Relaxed structures from a DFT study of Si on In's site next to a vacancy of In in In2O3 (Ia-3)

They can include metastable forms, forms that only their symmetry keeps from distorting, and reference structures, such as a clean host or a free molecule. Many lattices were held, and may come from another functional. Learned potentials proposed many of the starting structures, and made any amorphous part.

A supercell with the defect (30 In, 48 O and 1 Si atoms, charge -2), relaxed in r2SCAN:
79
Lattice="0 10.157 0 0 0 -10.157 -10.157 0 0" pbc="T T T"
In -2.457 2.212 -10.155
In -4.995 0.015 -10.053
In -5.053 5.112 -10.135
O -8.704 6.375 -9.292
O -3.665 3.731 -9.189
O -6.516 1.339 -9.105
O -1.562 8.734 -9.07
O -9.146 3.605 -8.859
O -1.317 5.98 -8.774
O -4.094 6.494 -8.812
O -5.993 8.719 -8.839
O -3.769 0.996 -8.667
O -1.106 1.576 -8.714
O -6.398 4.111 -8.737
O -8.735 9.051 -8.686
In -0.029 7.672 -8.023
In -5.091 2.527 -7.911
In -2.148 0.018 -7.662
In -7.981 5.058 -7.665
In -2.862 5.059 -7.637
In -7.322 10.114 -7.606
In -0.018 2.537 -7.28
In -5.042 7.62 -7.277
O -8.851 0.967 -6.553
O -1.36 4.11 -6.482
O -6.417 6.002 -6.514
O -9.222 6.435 -6.52
O -3.748 9.207 -6.481
O -4.117 3.64 -6.397
O -0.994 8.731 -6.416
O -6.093 1.405 -6.311
O -8.721 3.727 -6.06
O -6.485 8.763 -6.075
O -1.49 1.329 -5.979
O -3.65 6.401 -6.043
In -7.648 7.22 -5.154
In -0.033 0.002 -5.089
In -5.083 5.05 -5.079
In -0.003 5.075 -5.099
In -2.529 7.981 -5.097
In -7.717 2.118 -5.028
In -2.543 2.871 -5.037
In -5.146 10.094 -5.048
O -8.902 8.664 -4.447
O -3.824 1.352 -4.081
O -6.495 3.601 -4.065
O -1.404 6.447 -4.13
O -9.335 1.49 -3.867
O -0.974 3.691 -3.732
O -8.794 5.994 -3.668
O -6.038 6.459 -3.742
O -4.132 8.725 -3.728
O -3.729 4.133 -3.631
O -1.394 9.202 -3.634
O -6.754 0.569 -3.523
In -10.075 7.73 -2.956
In -5.055 2.584 -2.813
In -2.124 5.13 -2.554
In -2.883 0.034 -2.51
In -7.281 5.074 -2.533
Si -7.582 0.014 -2.169
In -10.127 2.452 -2.228
In -5.052 7.616 -2.198
O -8.638 8.91 -1.83
O -1.427 1.152 -1.55
O -8.158 1.314 -1.378
O -8.798 4.01 -1.44
O -3.681 6.066 -1.423
O -0.838 6.635 -1.375
O -6.315 9.397 -1.389
O -4.16 1.454 -1.288
O -6.019 3.747 -1.325
O -1.409 3.832 -0.979
O -6.479 6.52 -0.987
O -3.667 8.822 -0.982
In -7.575 2.837 -0.01
In -10.127 5.066 -0.035
In -2.489 7.297 -0.013
In -7.657 8.032 -0.002

A supercell with the defect (30 In, 48 O and 1 Si atoms, charge -2), relaxed in HSE06:
79
Lattice="0 10.157 0 0 0 -10.157 -10.157 0 0" pbc="T T T"
In -2.455 2.225 -10.152
In -5.051 5.115 -10.131
In -7.642 8.021 -10.148
In -4.993 0.023 -10.05
O -8.696 6.362 -9.301
O -3.665 3.737 -9.181
O -6.52 1.342 -9.098
O -1.575 8.723 -9.046
O -9.14 3.597 -8.867
O -1.313 5.982 -8.78
O -4.09 6.492 -8.811
O -5.982 8.723 -8.835
O -3.78 1.001 -8.659
O -1.134 1.584 -8.695
O -6.397 4.104 -8.74
O -8.71 9.013 -8.659
In -0.034 7.672 -8.014
In -5.095 2.528 -7.908
In -2.16 0.019 -7.652
In -7.981 5.053 -7.673
In -2.857 5.061 -7.64
In -7.319 10.115 -7.601
In -0.017 2.534 -7.283
In -5.039 7.622 -7.276
O -8.853 0.97 -6.556
O -1.36 4.104 -6.486
O -6.419 6.005 -6.516
O -9.221 6.423 -6.53
O -3.753 9.201 -6.465
O -4.117 3.641 -6.397
O -1.003 8.738 -6.41
O -6.098 1.397 -6.305
O -8.723 3.727 -6.072
O -3.648 6.402 -6.051
O -6.483 8.759 -6.077
O -1.493 1.329 -5.972
In -7.653 7.218 -5.163
In -0.032 0.004 -5.084
In -5.082 5.054 -5.085
In -0.005 5.074 -5.107
In -2.528 7.984 -5.092
In -7.718 2.121 -5.032
In -2.547 2.872 -5.043
In -5.154 10.088 -5.035
O -8.924 8.645 -4.457
O -3.831 1.353 -4.067
O -6.486 3.588 -4.059
O -1.402 6.448 -4.129
O -9.342 1.516 -3.884
O -0.989 3.706 -3.741
O -8.789 5.986 -3.683
O -6.041 6.451 -3.743
O -4.129 8.724 -3.723
O -3.728 4.139 -3.636
O -1.395 9.199 -3.625
O -6.773 0.535 -3.525
In -10.073 7.725 -2.96
In -5.033 2.609 -2.805
In -2.123 5.139 -2.555
In -2.88 0.04 -2.506
In -7.279 5.074 -2.54
Si -7.574 0.003 -2.157
In -10.134 2.468 -2.247
In -5.044 7.615 -2.197
O -8.621 8.892 -1.826
O -1.442 1.19 -1.565
O -8.152 1.305 -1.377
O -8.798 4.008 -1.448
O -3.675 6.076 -1.419
O -0.836 6.634 -1.379
O -6.31 9.394 -1.371
O -4.158 1.467 -1.281
O -6.021 3.759 -1.325
O -1.406 3.844 -0.984
O -6.465 6.524 -0.994
O -3.661 8.832 -0.986
In -7.573 2.835 -0.017
In -10.122 5.067 -0.038
In -2.486 7.301 -0.012

A supercell with the defect (30 In, 48 O and 1 Si atoms, charge -2), relaxed in PBEsol:
79
Lattice="0 10.157 0 0 0 -10.157 -10.157 0 0" pbc="T T T"
In -2.46 2.208 -10.154
In -5.007 0.022 -10.065
In -5.054 5.113 -10.141
O -8.71 6.385 -9.29
O -3.669 3.73 -9.189
O -6.516 1.344 -9.106
O -1.553 8.737 -9.081
O -9.146 3.609 -8.857
O -1.319 5.98 -8.777
O -4.094 6.492 -8.813
O -5.995 8.724 -8.842
O -3.768 0.997 -8.674
O -1.1 1.562 -8.719
O -6.4 4.113 -8.74
O -8.74 9.063 -8.685
In -0.027 7.67 -8.03
In -5.092 2.528 -7.915
In -2.148 0.014 -7.664
In -7.985 5.06 -7.666
In -2.865 5.058 -7.64
In -7.318 10.115 -7.605
In -0.023 2.535 -7.281
In -5.044 7.621 -7.28
O -8.85 0.97 -6.543
O -1.364 4.105 -6.481
O -6.418 6.004 -6.516
O -9.223 6.435 -6.517
O -3.743 9.204 -6.481
O -4.116 3.641 -6.4
O -0.989 8.73 -6.418
O -6.094 1.402 -6.315
O -8.729 3.723 -6.059
O -6.481 8.765 -6.075
O -1.477 1.329 -5.978
O -3.652 6.401 -6.048
In -7.648 7.218 -5.155
In -5.081 5.05 -5.079
In -0.006 5.073 -5.101
In -2.528 7.979 -5.098
In -5.14 10.096 -5.05
In -0.027 10.151 -5.087
In -7.717 2.118 -5.027
In -2.545 2.87 -5.039
O -8.867 8.684 -4.414
O -3.813 1.348 -4.084
O -6.498 3.611 -4.073
O -1.402 6.441 -4.129
O -9.284 1.422 -3.813
O -0.966 3.677 -3.735
O -8.797 5.997 -3.674
O -6.043 6.46 -3.743
O -4.128 8.727 -3.729
O -3.73 4.124 -3.632
O -1.391 9.193 -3.638
O -6.717 0.621 -3.511
In -10.074 7.722 -2.954
In -5.072 2.567 -2.826
In -2.125 5.123 -2.554
In -2.882 0.035 -2.512
In -7.28 5.076 -2.536
Si -7.62 0.035 -2.192
In -10.126 2.445 -2.221
In -5.058 7.622 -2.199
O -8.674 8.92 -1.811
O -1.423 1.141 -1.539
O -8.188 1.329 -1.357
O -8.801 4.02 -1.44
O -3.685 6.069 -1.425
O -0.848 6.622 -1.378
O -6.341 9.398 -1.4
O -4.158 1.454 -1.294
O -6.022 3.744 -1.331
O -1.403 3.821 -0.984
O -6.482 6.521 -0.99
O -3.675 8.824 -0.985
In -7.574 2.848 -0.012
In -10.127 5.068 -0.037
In -2.494 7.296 -0.013
In -7.661 8.046 -0.007

A supercell with the defect (30 In, 48 O and 1 Si atoms, charge -2), relaxed in RPBE:
79
Lattice="0 10.157 0 0 0 -10.157 -10.157 0 0" pbc="T T T"
In -5.104 0.038 -10.145
In -2.472 2.163 -10.145
In -7.57 2.887 -10.15
O -8.704 6.431 -9.302
O -3.656 3.731 -9.205
O -6.532 1.358 -9.104
O -1.528 8.764 -9.147
O -6.037 8.717 -8.894
O -9.152 3.627 -8.833
O -1.319 5.983 -8.762
O -4.09 6.508 -8.832
O -3.781 0.955 -8.707
O -1.057 1.543 -8.727
O -6.385 4.137 -8.729
O -8.804 9.162 -8.702
In -0.018 7.674 -8.061
In -5.071 2.521 -7.934
In -7.978 5.084 -7.667
In -2.132 10.156 -7.685
In -2.86 5.047 -7.643
In -7.321 10.119 -7.617
In -0.009 2.524 -7.268
In -5.048 7.635 -7.319
O -8.837 0.964 -6.473
O -1.349 4.096 -6.473
O -6.394 6.005 -6.538
O -9.219 6.445 -6.503
O -3.727 9.203 -6.512
O -4.099 3.614 -6.396
O -0.967 8.684 -6.418
O -6.073 1.415 -6.335
O -3.643 6.391 -6.063
O -6.478 8.776 -6.092
O -8.705 3.702 -6.021
O -1.43 1.293 -5.945
In -7.622 7.208 -5.157
In -5.062 5.044 -5.08
In -10.146 5.053 -5.081
In -2.534 7.951 -5.102
In -10.154 10.084 -5.078
In -5.119 10.103 -5.07
In -7.68 2.103 -5.006
In -2.522 2.846 -5.028
O -8.737 8.718 -4.33
O -3.77 1.33 -4.097
O -6.512 3.653 -4.086
O -1.413 6.393 -4.124
O -6.033 6.47 -3.763
O -4.13 8.712 -3.751
O -0.879 3.563 -3.723
O -8.806 6.004 -3.655
O -9.09 1.106 -3.559
O -3.714 4.097 -3.624
O -1.383 9.162 -3.648
O -6.625 0.764 -3.504
In -10.072 7.71 -2.932
In -5.116 2.521 -2.848
In -2.877 0.019 -2.516
In -7.276 5.092 -2.524
In -2.126 5.081 -2.54
Si -7.858 0.156 -2.359
In -5.13 7.667 -2.207
In -10.106 2.389 -2.131
O -8.89 9.048 -1.758
O -1.397 1.05 -1.489
O -3.706 6.081 -1.461
O -6.498 9.423 -1.534
O -8.812 4.05 -1.439
O -0.862 6.609 -1.368
O -8.224 1.359 -1.264
O -4.161 1.463 -1.307
O -6.012 3.738 -1.335
O -1.41 3.786 -0.966
O -6.534 6.54 -0.988
O -3.726 8.837 -0.993
In -7.752 8.15 -0.084
In -10.133 5.079 -0.031
In -5.057 5.133 -0.005
In -2.513 7.312 -0.035
